Calculated properties

Formula	Symmetry	System	Functional	Remark	Energy of H2's fragments side by side in r2SCAN [eV]
wulfenite (lead(II) molybdate)	I4$_{1}$/a, no. 88	(001) surface plane	r²SCAN	on (001), next to Mo and O	0.83
(001)-oriented ThCr2Si2-type Co$_{2}$SrSi$_{2}$ surface	-	-	r²SCAN	on (001), next to Si and Sr	0.44
InTa2S4	Imm2	(010) surface	r²SCAN	on (010), next to S	2.38
(101)-oriented orthorhombic NiZrGe surface	Pnma, no. 62	-	r²SCAN	on (101), next to Ni and Zr	-2.04
Nd3Dy	P63/mmc	(0001) surface	r²SCAN	on (0001), next to Dy and Nd	-1.91
(110)-oriented tetragonal ZnCuAgSiTe$_{4}$ surface	I$\bar{4}$, no. 82	-	r²SCAN	on (110), next to Cu, Te and Zn	0.11
(110)-oriented tetragonal Zr$_{2}$N surface	P4$_{2}$/mnm, no. 136	-	r²SCAN	on (110), next to Zr	-2.32
(111)-oriented cubic Zn$_{3}$Nb$_{3}$N surface	Fd$\bar{3}$m, no. 227	-	r²SCAN	on the Zn side of (111), next to Nb and Zn	-2.03
Mn3CrSe6	R-3	(11-26) surface	r²SCAN	on (11−26), next to Mn	1.79
(10$\bar{1}$0)-oriented hexagonal TlHg$_{5}$Dy$_{3}$ surface	P6$_{3}$/mcm, no. 193	-	r²SCAN	on the DyHg2 side of (10−10), next to Dy and Hg	-0.51
Hf3GaN	Cmcm	(130) surface	r²SCAN	on (130), next to Ga and Hf	-1.90
(014)-oriented monoclinic Pt$_{4}$Y$_{3}$Ge$_{6}$ surface	P2$_{1}$/m, no. 11	-	r²SCAN	on (014), next to Ge, Pt and Y	-0.56
(010)-oriented monoclinic MgCu$_{2}$SiTe$_{3}$Se surface	Cm, no. 8	-	r²SCAN	on (010), next to Cu, Mg and Te	0.22
(12$\bar{3}$1)-oriented hexagonal Co$_{12}$Nb$_{2}$P$_{7}$ surface	P$\bar{6}$, no. 174	-	r²SCAN	on the Co2P3 side of (12−31), next to Co	-0.92
(0001)-oriented hexagonal SnCu$_{5}$La surface	P6$_{3}$/mmc, no. 194	-	r²SCAN	on (0001), next to Cu and Sn	-0.29
(11$\bar{2}$)-oriented monoclinic Ni$_{7}$Co$_{3}$ surface	C2/m, no. 12	-	r²SCAN	on (11−2), next to Co and Ni	-1.15
NbNi2Ir	Cmcm	(001) surface	r²SCAN	on (001), next to Ir, Nb and Ni	-1.33
(100)-oriented perovskite yttrium chromite surface	-	-	r²SCAN	on (100), next to Cr, O and Y	-0.97
Y4GaN3	P63/mmc	(0001) surface	r²SCAN	on the Y side of (0001), next to Y	-2.49
(11$\bar{2}$0)-oriented rhombohedral HoSbTe$_{3}$ surface	R3m, no. 160	-	r²SCAN	on (11−20), nearest to Sb and Te	0.13
(10$\bar{1}$0)-oriented hexagonal V$_{5}$Ge$_{3}$B surface	P6$_{3}$/mcm, no. 193	-	r²SCAN	on (10−10), next to V	-1.40
Ag2HgSnTe3S	Cm	(010) surface	r²SCAN	on (010), next to Ag, Hg and Te	0.61
(2$\bar{1}$$\bar{1}$1)-oriented trigonal Ti$_{6}$N surface	P$\bar{3}$1m, no. 162	-	r²SCAN	on (2−1−11), next to Ti	-2.68
Hf5Si4	P41212	(110) surface	r²SCAN	on (110), next to Hf and Si	-1.51
(112)-oriented orthorhombic Mn$_{2}$TaB$_{4}$ surface	Immm, no. 71	-	r²SCAN	on (112), nearest to B	-0.94
(001)-oriented tetragonal TiCeGe surface	I4/mmm, no. 139	-	r²SCAN	on (001), next to Ce	-1.00
TmMgIn	P-62m	(11-21) surface	r²SCAN	on the MgIn side of (11−21), next to In, Mg and Tm	-1.17
(010)-oriented monoclinic HgCu$_{2}$GeTe$_{3}$S surface	Cm, no. 8	-	r²SCAN	on (010), next to Cu, Hg and Te	0.64
(100)-oriented monoclinic ZrSc$_{2}$ surface	C2/m, no. 12	-	r²SCAN	on (100), next to Sc and Zr	-1.53
(110)-oriented Ru$_{2}$Hg$_{2}$O$_{7}$ pyrochlore surface	-	-	r²SCAN	on the second side of (110), next to Hg and O	-1.01
(010)-oriented orthorhombic perovskite VCaO$_{3}$ surface	-	-	r²SCAN	on the CaO side of (010), next to Ca and O	-0.07
(110)-oriented tetragonal Ga$_{2}$GeSe surface	I$\bar{4}$2d, no. 122	-	r²SCAN	on (110), next to Ga and Ge	-0.71